Calculated properties

| Formula | Space group | Functional | Calculated E$_{gap}$ [eV] |
|---|---|---|---|
| Li$_{3}$Sb(OH)$_{6}$Cl$_{2}$ | P321 | HSE06 | 5.8 |
| AgZnBeAlTe$_{4}$ | Pc | HSE06 | 2.6 |